Computed values

Calculations on a neutral tantalum antisite on the niobium site (Ta_Nb) in trigonal Ta5NbC6 (P-3m1, trigonal) (48 atoms per supercell) with r2SCAN+SOC yield a N(E) within ~0.4 eV of EF of 0.288 states/eV per atom.
With SOGGA, we obtain for a neutral platinum vacancy (V_Pt) (next to 5 Pd and 7 Pt) in orthorhombic Pt4Pd3 (Immm, orthorhombic) (35 atoms per supercell) a N(E) within ~0.4 eV of EF of 1.597 states/eV per atom.
Calculations on monoclinic Nb11AsTe4 (Cm, monoclinic) with r2SCAN+SOC yield a N(E) within ~0.4 eV of EF of 0.555 states/eV per atom.
Calculations on tetragonal HfZrMoRh (P4mm, tetragonal) with optB88-vdW yield a N(E) within ~0.4 eV of EF of 0.799 states/eV per atom.